DFT-r2SCAN run on TbTmMgS4 in Imma finished: electron DOS effective mass = 0.45 mₑ, conduction-band effective DOS at 300 K = 7.6e+18 cm⁻³, energy separation to the next conduction band = 0.41 eV, hole effective mass = 1.2 mₑ, m*_DOS,h = 2.7 mₑ, NV (300 K) = 1.1e+20 cm⁻³
DFT-r2SCAN run on Ru2ZrSi in Fm-3m finished: electron DOS effective mass = 3.4 mₑ, conduction-band effective DOS at 300 K = 1.6e+20 cm⁻³, energy separation to the next conduction band = 0.00 eV, hole effective mass = 0.17 mₑ, m*_DOS,h = 0.41 mₑ, NV (300 K) = 6.7e+18 cm⁻³
r²SCAN+U+rVV10 run on CeFeCl6 in C2/m finished: electron DOS effective mass = 32 mₑ, conduction-band effective DOS at 300 K = 4.5e+21 cm⁻³, energy of the next same-spin conduction band above the lowest conduction band = 0.11 eV, m*_DOS,h = 24 mₑ, NV (300 K) = 2.9e+21 cm⁻³, VB1–VB2 splitting in the spin channel of the VBM = 0.39 eV
r²SCAN+U+rVV10 run on Cs2MnInCl6 in R-3m finished: electron DOS effective mass = 0.42 mₑ, conduction-band effective DOS at 300 K = 6.8e+18 cm⁻³, energy of the next same-spin conduction band above the lowest conduction band = 0.12 eV, hole effective mass = 1.1 mₑ, m*_DOS,h = 1.8 mₑ, NV (300 K) = 6e+19 cm⁻³
r²SCAN+rVV10 run on C16H16Cl2GaNO3 in P-1 finished: electron DOS effective mass = 7.3 mₑ, conduction-band effective DOS at 300 K = 5e+20 cm⁻³, energy separation to the next conduction band = 0.23 eV, hole effective mass = 24 mₑ, m*_DOS,h = 10 mₑ, NV (300 K) = 8.2e+20 cm⁻³
DFT-r2SCAN run on Tl2AgAlF6 in Fm-3m finished: electron DOS effective mass = 1.3 mₑ, conduction-band effective DOS at 300 K = 3.6e+19 cm⁻³, energy separation to the next conduction band = 1.30 eV, hole effective mass = 11 mₑ, m*_DOS,h = 26 mₑ, NV (300 K) = 3.4e+21 cm⁻³
r²SCAN+U run on CaNi(AsO4)(OH) in P212121 finished: electron DOS effective mass = 0.49 mₑ, conduction-band effective DOS at 300 K = 8.6e+18 cm⁻³, energy of the next same-spin conduction band above the lowest conduction band = 0.46 eV, hole effective mass = 2.9 mₑ, m*_DOS,h = 7.7 mₑ, NV (300 K) = 5.3e+20 cm⁻³
r²SCAN+rVV10 run on CsK2ScCl6 in R3 finished: electron DOS effective mass = 21 mₑ, conduction-band effective DOS at 300 K = 2.4e+21 cm⁻³, energy separation to the next conduction band = 0.00 eV, hole effective mass = 20 mₑ, m*_DOS,h = 25 mₑ, NV (300 K) = 3.1e+21 cm⁻³
DFT-r2SCAN run on ordered Ba1.5Ca0.5ReN3 in P-3m1 finished: electron DOS effective mass = 2.0 mₑ, conduction-band effective DOS at 300 K = 7.1e+19 cm⁻³, energy separation to the next conduction band = 0.00 eV, hole effective mass = 1.7 mₑ, m*_DOS,h = 1.7 mₑ, NV (300 K) = 5.6e+19 cm⁻³
r²SCAN+rVV10 run on Rb3Tm2BiS6 in C2/m finished: electron DOS effective mass = 1.2 mₑ, conduction-band effective DOS at 300 K = 3.4e+19 cm⁻³, energy separation to the next conduction band = 0.39 eV, hole effective mass = 1.5 mₑ, m*_DOS,h = 5.8 mₑ, NV (300 K) = 3.5e+20 cm⁻³
r²SCAN+rVV10 run on KCeSiSe4 in P21 finished: electron DOS effective mass = 15 mₑ, conduction-band effective DOS at 300 K = 1.4e+21 cm⁻³, energy of the next same-spin conduction band above the lowest conduction band = 0.00 eV, energy separation to the opposite-spin conduction band minimum = 0.66 eV, m*_DOS,h = 14 mₑ, NV (300 K) = 1.3e+21 cm⁻³
DFT-r2SCAN run on AuCrGeSe3 in Cmcm finished: electron DOS effective mass = 4.4 mₑ, conduction-band effective DOS at 300 K = 2.3e+20 cm⁻³, energy of the next same-spin conduction band above the lowest conduction band = 0.00 eV, hole effective mass = 0.80 mₑ, m*_DOS,h = 0.83 mₑ, NV (300 K) = 1.9e+19 cm⁻³